formula, system, theory, remark, result
reaction Mo(CO)* → Mo* + CO* on Mo/Si-terminated tetragonal MoSi2(110), -, optB88-vdW//rev-vdW-DF2, this method puts whole depositions too far uphill, reaction energy at infinite separation of the adsorbed species -0.04 eV
surface step Ru(chd)(CO)3* → Ru(CO)3* + chd* on the Ru(10-15) surface, "chd: 1,3-cyclohexadiene", RPBE//rev-vdW-DF2, this method puts whole depositions too far uphill, reaction energy at infinite separation of the adsorbed species -1.35 eV
dissociation of surface-bound cyclo[CH(CH2CH3)CH2CH2CH2CH2] into cyclo[C(CH2CH3)CH2CH2CH2CH2]* and H* on Ni2Al3(10-11) terminated by Al, -, RPBE//rev-vdW-DF2, not checked against measurements, reaction energy at infinite separation of the adsorbed species 0.03 eV
the reaction CCHCHCHCCHCHC* → CHCHCHC* + CCHCHC* on Rh(111) precovered with 6.0 O per nm², 1.01 nm² cell, RPBE//rev-vdW-DF2, "not checked against measurements; the layer rearranges into a higher form than its reference, and a lower one may exist", reaction energy at infinite separation of the adsorbed species 0.30 eV
amorphous phase of GeO2, "reaction Ge-O + CH3OH → Ge-OCH3 + H-O of one molecule with one Ge-O bond, 3 typical bonds, averaged", r2SCAN on r2SCAN+rVV10 geometries, the same calculation in r2SCAN+rVV10 missed its lab check on reaction energies; a learned potential made the glass; at some sites the attacked bond doesn't fully break, "net reaction energy E_rxn (reference: molecule in vacuum and empty glass matrix, negative values favorable) 0.65 eV"
the reaction TaHCp2(NH)* → TaCp2(NH)* + H* on N-terminated ε-TaN(10-11), -, optB88-vdW//rev-vdW-DF2, this method puts whole depositions too far uphill, reaction energy at infinite separation of the adsorbed species -0.51 eV
the reaction SiH3CH3* → CH3* + SiH3* on Ni-terminated δ-Ni2Si(100) (axes b < a < c) precovered with 7.6 CH3 per nm², 1.05 nm² cell, r2SCAN+rVV10//rev-vdW-DF2, "not checked against measurements; the layer rearranges into a higher form than its reference, and a lower one may exist; the search may have missed a lower arrangement of the layer", reaction energy at infinite separation of the adsorbed species 1.07 eV
reaction Al(CH3CH(CH2)CH3)2(Cp)* → Al(CH3CH(CH2)CH3)2* + (Cp)* on Al/Cu-terminated η2-CuAl(001) (axes b < c < a), -, optB88-vdW//rev-vdW-DF2, "this method puts whole depositions too far uphill; an adsorbate's ring lies on the surface, and has nearly left its metal", reaction energy at infinite separation of the adsorbed species -0.26 eV
SiH2N(CH3)2* dissociation to SiHN(CH3)2* + H* on the Ti5Si3(0001) surface exposing both Si and Ti, -, optB88-vdW//rev-vdW-DF2, not checked against measurements; the program warned about an electronic state, reaction energy at infinite separation of the adsorbed species -0.73 eV
"a-SiCN:H (21 at.% H, Si46N32C26H28)", "reaction Si-H + H2 → Si-H + H2 of one molecule with one Si-H bond, one site selected as typical, initial bond length 1.46 Å, attacked Si linked to 1 H and 3 N, leaving-group H to 1 Si", PBE0-D3(BJ) on r2SCAN+rVV10 geometries, "the same calculation in r2SCAN+rVV10 missed its lab check on reaction energies; the glass is a bond-switching model; this glass's gap and easiest reactions may be those of defects; an exchange, so it measures only a rearrangement of the glass", "ΔE_r (free gas + empty glass → reacted glass + free gaseous byproduct, < 0 if favorable) 0.00 eV"
six-coordinate site of α-AlF3(01-12), "ligand transfer F* + AlCl(CH3)2 → Cl* + AlF(CH3)2, which hands Cl to a top Al atom (originally bonded to 6 F; already with 1 Cl in place of as many F), 1.92 nm² supercell", rev-vdW-DF2//r2SCAN+rVV10, not checked against measurements; the ligand ends on another atom, ΔE (separated reactants → separated products) 0.10 eV
amorphous silicon oxycarbide with 9% C and no H (modelled as Si42C10O64), "reaction Si-O + HBr → Si-Br + H-O of one molecule with one Si-O bond, mean over 3 typical bonds", r2SCAN on r2SCAN+rVV10 geometries, the same calculation in r2SCAN+rVV10 missed its lab check on reaction energies; the glass is a bond-switching model; at some sites the attacked bond doesn't fully break, "net reaction energy E_rxn (reference: molecule in vacuum and empty glass matrix, negative values favorable) 1.67 eV"